Simulation summary

We ran DFT-PBEsol on beta-Si3N4 (P63/m) (-0.5% uniaxial strain along [0001]) and found that its mean lateral strain ε_lat is 0.096 %. We ran DFT-PBEsol on Ti2Si3C5 (P3m1) (-0.5% uniaxial strain along [0001]) and found that its mean lateral strain ε_lat is 0.124 %. We ran DFT (LDA) on PbSi7C8 (P3m1) (+0.75% uniaxial strain along [0001]) and found that its mean lateral strain ε_lat is -0.082 %. When InGaSe2 (R3m) (+4.5% uniaxial strain along [1-100]) is calculated with r2SCAN+D3(BJ), the mean lateral strain ε_lat is -1.094 %.